Simulation summary

Q: What does DFT-PBEsol give for ordered K0.5Li0.5Sn2Cl5 (space group #97)?
A: The E_f is -1.3 eV atom⁻¹.